First-principles data

An O atom (bonded to 3 In and 1 Ga; 2.82 Å from the defect) at interstitial H (charge -1; as H on metal; nearest metals Zn at 1.8 Å, In at 1.8 Å, Zn at 3.0 Å, Ga at 3.0 Å and In at 3.0 Å) in amorphous mixed oxide of indium, gallium and zinc in the atomic proportions 2:1:2 was studied in LAK on r²SCAN geometries (remark: such values missed their lab check; a learned potential made the glass; usually not the lowest form at this charge; includes a lasting rearrangement of the glass), where its quadrupole coupling C_Q of ¹⁷O equals -2.47 MHz. Within r²SCAN, an O atom (bonded to 2 In and 1 Ga at 1.83 to 2.30 Å) in amorphous InGaZnO4 (cooled at 270 K/ps) (defect-free, quenched sample 3) (remark: such values missed their lab check; a learned potential made the glass) is found to have a quadrupole coupling C_Q of ¹⁷O of 5.22 MHz and a field-gradient asymmetry η of 0.51. An O atom (bonded to 3 In and 1 Zn; 3.18 Å from the defect) at interstitial H (charge -1; as H on metal; nearest metals Zn at 1.6 Å, Zn at 1.9 Å, Zn at 2.1 Å, Zn at 2.3 Å and Zn at 3.0 Å) in amorphous In-Ga-Zn oxide (In:Ga:Zn = 2:1:3) was studied in r²SCAN (remark: such values missed their lab check; a learned potential made the glass; usually not the lowest form at this charge), where its quadrupole coupling C_Q of ¹⁷O equals 3.28 MHz and its field-gradient asymmetry η equals 0.35. An O atom (bonded to 3 In; 2.59 Å from the defect) at interstitial H (charge -1; as H on metal; nearest metals In at 1.8 Å, Zn at 1.9 Å, In at 2.7 Å, Zn at 2.8 Å and Zn at 3.6 Å) in amorphous mixed oxide of indium, gallium and zinc in the atomic proportions 5:1:3 was studied in r²SCAN (remark: such values missed their lab check; a learned potential made the glass; usually not the lowest form at this charge), where its quadrupole coupling C_Q of ¹⁷O equals 4.90 MHz and its field-gradient asymmetry η equals 0.73. An O atom (bonded to 3 In and 1 Zn at 1.95 to 2.25 Å) in amorphous mixed oxide of indium, gallium and zinc in the atomic proportions 4:1:1 (pristine, quenched model 1) was studied in r²SCAN with semicore states (remark: such values missed their lab check; a learned potential made the glass), where its quadrupole coupling C_Q of ¹⁷O equals -1.86 MHz. Within LAK on r²SCAN geometries, an O atom (bonded to 1 Ga and 2 Zn; 2.57 Å from the defect) at interstitial H (charge +1; as a hydroxyl; nearest metals Ga at 2.4 Å, Ga at 2.4 Å, Zn at 2.4 Å, Ga at 2.7 Å and Zn at 2.8 Å) in amorphous In-Ga-Zn oxide (In:Ga:Zn = 1:2:1) (remark: such values missed their lab check; a learned potential made the glass) is found to have a quadrupole coupling C_Q of ¹⁷O of 5.19 MHz. An O atom (bonded to 2 In and 2 Zn at 2.00 to 2.36 Å) in amorphous In-Zn oxide (In:Zn = 1:1) (defect-free, quenched sample 1) was studied in LAK on r²SCAN geometries (remark: such values missed their lab check; a learned potential made the glass), where its quadrupole coupling C_Q of ¹⁷O equals -2.70 MHz. Within LAK on r²SCAN geometries, an O atom (bonded to 2 In, 1 Ga and 1 Zn at 1.78 to 2.31 Å) in amorphous mixed oxide of indium, gallium and zinc in the atomic proportions 1:1:2 (pristine, quenched model 6) (remark: such values missed their lab check; a learned potential made the glass) is found to have a quadrupole coupling C_Q of ¹⁷O of -3.21 MHz. An O atom (bonded to 4 In; 3.81 Å from the defect) at interstitial H (charge -1; as H on metal; nearest metals In at 1.8 Å, In at 2.0 Å, In at 2.2 Å, In at 3.0 Å and In at 3.4 Å) in In₂O₃ in the amorphous phase was studied in HSE06 on r²SCAN geometries (remark: such values missed their lab check; a learned potential made the glass; usually not the lowest form at this charge; includes a lasting rearrangement of the glass), where its quadrupole coupling C_Q of ¹⁷O equals -2.28 MHz. Within LAK on r²SCAN geometries, an O atom (bonded to 2 In and 1 Zn; 2.89 Å from the defect) at an O vacancy (charge 0; the missing O was bonded to 3 In; nearest metals In at 1.5 Å, In at 1.9 Å, In at 2.6 Å, In at 3.0 Å and In at 3.5 Å) in amorphous In-Ga-Zn oxide (In:Ga:Zn = 10:1:1) (remark: such values missed their lab check; a learned potential made the glass) is found to have a quadrupole coupling C_Q of ¹⁷O of 5.16 MHz. Within r²SCAN, an O atom (bonded to 1 In and 2 Ga at 1.84 to 2.07 Å) in amorphous indium gallium oxide with an atomic In:Ga ratio of 2:1 (pristine, quenched model 1) (remark: such values missed their lab check; a learned potential made the glass) is found to have a quadrupole coupling C_Q of ¹⁷O of 5.26 MHz and a field-gradient asymmetry η of 0.31. Within r²SCAN, an O atom (bonded to 1 In, 2 Ga and 1 Zn at 1.90 to 2.11 Å) in amorphous mixed oxide of indium, gallium and zinc in the atomic proportions 3:1:2 (pristine, quenched model 2) (remark: such values missed their lab check; a learned potential made the glass) is found to have a quadrupole coupling C_Q of ¹⁷O of 3.21 MHz and a field-gradient asymmetry η of 0.57. Within r²SCAN, an O atom (bonded to 3 In and 1 Zn; 3.45 Å from the defect) at an O vacancy (charge +2; the missing O was bonded to 2 In, 1 Ga and 1 Zn; nearest metals Zn at 2.2 Å, Ga at 2.4 Å, In at 2.4 Å, In at 2.6 Å and Zn at 3.5 Å) in amorphous mixed oxide of indium, gallium and zinc in the atomic proportions 2:1:1 (remark: such values missed their lab check; a learned potential made the glass) is found to have a quadrupole coupling C_Q of ¹⁷O of 2.04 MHz and a field-gradient asymmetry η of 0.14. An O atom (bonded to 1 Ga and 3 Zn; 3.69 Å from the defect) at an O vacancy holding one H (charge -1; as H on metal; the missing O was bonded to 2 Ga and 1 Zn; nearest metals Ga at 1.8 Å, Zn at 2.0 Å, Ga at 2.4 Å, Zn at 2.5 Å and Zn at 3.1 Å) in amorphous mixed oxide of indium, gallium and zinc in the atomic proportions 1:3:6 was studied in LAK on r²SCAN geometries (remark: such values missed their lab check; a learned potential made the glass; it may ionize in a larger cell; metals trap two of the electrons, and in HSE06 such forms are almost never as stable as charge +1), where its quadrupole coupling C_Q of ¹⁷O equals 2.32 MHz. An O atom (bonded to 4 In at 2.07 to 2.30 Å) in amorphous indium gallium oxide with an atomic In:Ga ratio of 3:1 (pristine, quenched model 1) was studied in r²SCAN with semicore states (remark: such values missed their lab check; a learned potential made the glass), where its quadrupole coupling C_Q of ¹⁷O equals 3.25 MHz. Within r²SCAN, an O atom (bonded to 1 Ga and 3 Zn; 3.24 Å from the defect) at an O vacancy (charge +2; the missing O was bonded to 1 Ga and 2 Zn; nearest metals Zn at 2.4 Å, Zn at 2.6 Å, Ga at 2.8 Å, Ga at 3.4 Å and Ga at 3.4 Å) in amorphous mixed oxide of indium, gallium and zinc in the atomic proportions 1:3:2 (remark: such values missed their lab check; a learned potential made the glass) is found to have a quadrupole coupling C_Q of ¹⁷O of 2.04 MHz and a field-gradient asymmetry η of 0.80. An O atom (bonded to 3 In; 3.50 Å from the defect) at an O vacancy holding one H (charge +1; as H on metal; the missing O was bonded to 3 In and 1 Zn; nearest metals In at 2.0 Å, Zn at 2.5 Å, In at 2.6 Å, In at 2.8 Å and In at 3.0 Å) in amorphous In-Zn oxide (In:Zn = 5:1) was studied in HSE06 on r²SCAN geometries (remark: such values missed their lab check; a learned potential made the glass), where its quadrupole coupling C_Q of ¹⁷O equals 4.16 MHz. Within HSE06 on r²SCAN geometries, an O atom (bonded to 2 In, 1 Ga and 1 Zn; 2.78 Å from the defect) at an O vacancy holding one H (charge +1; as H on metal; the missing O was bonded to 1 Ga and 3 Zn; nearest metals Ga at 1.7 Å, Zn at 1.9 Å, Zn at 2.5 Å, Zn at 2.6 Å and Zn at 3.2 Å) in amorphous mixed oxide of indium, gallium and zinc in the atomic proportions 1:1:4 (remark: such values missed their lab check; a learned potential made the glass; includes a lasting rearrangement of the glass) is found to have a quadrupole coupling C_Q of ¹⁷O of -1.89 MHz. An O atom (bonded to 1 In and 2 Ga; 3.39 Å from the defect) at an O vacancy holding one H (charge +1; as H on metal; the missing O was bonded to 2 In and 2 Ga; nearest metals Ga at 1.8 Å, Ga at 2.1 Å, In at 2.5 Å, In at 2.5 Å and Zn at 3.2 Å) in amorphous mixed oxide of indium, gallium and zinc in the atomic proportions 4:2:3 was studied in LAK on r²SCAN geometries (remark: such values missed their lab check; a learned potential made the glass), where its quadrupole coupling C_Q of ¹⁷O equals 5.23 MHz. An O atom (bonded to 2 In and 2 Ga at 1.89 to 2.30 Å) in amorphous indium gallium oxide with an atomic In:Ga ratio of 1:1 (pristine, quenched model 2) was studied in HSE06 on r²SCAN geometries (remark: such values missed their lab check; a learned potential made the glass), where its quadrupole coupling C_Q of ¹⁷O equals 1.78 MHz. Within r²SCAN, an O atom (bonded to 1 In and 4 Zn; 3.02 Å from the defect) at an O vacancy (charge 0; the missing O was bonded to 2 In and 2 Zn; nearest metals Zn at 1.5 Å, In at 1.9 Å, In at 2.4 Å, Zn at 2.6 Å and Zn at 3.0 Å) in amorphous indium zinc oxide with an atomic In:Zn ratio of 1:3 (remark: such values missed their lab check; a learned potential made the glass; it may ionize in a larger cell; includes a lasting rearrangement of the glass; the sign means little, as η is near 1) is found to have a quadrupole coupling C_Q of ¹⁷O of -3.44 MHz and a field-gradient asymmetry η of 0.96. Within HSE06 on r²SCAN geometries, an O atom (bonded to 2 In and 1 Ga; 3.40 Å from the defect) at interstitial H (charge -1; as H on metal; nearest metals In at 1.7 Å, In at 3.1 Å, In at 3.2 Å, Ga at 3.4 Å and Ga at 3.5 Å) in amorphous mixed oxide of indium, gallium and zinc in the atomic proportions 2:2:1 (remark: such values missed their lab check; a learned potential made the glass; usually not the lowest form at this charge; includes a lasting rearrangement of the glass) is found to have a quadrupole coupling C_Q of ¹⁷O of 6.23 MHz.